DFT results

formula, case, method, remark, W 4f7/2 core-level binding energy relative to EF (calibrated against one experimental peak) [eV], ΔBE(W 4f7/2) vs. the substrate peak [eV]
clean W(110) surface, "surface W atom (bonded to 10 W, and to N of the adsorbate; 0.2 Å above the adsorbate-free surface's top heavy atom) beside intact adsorbed HfCp(NMe2)3, coverage 0.88 per nm²", PBEsol ΔSCF on r2SCAN+rVV10 geometries, "its lab check passed, but had no case like this; partly dissociated, with a bond stretched by over 18%", 31.29, -0.10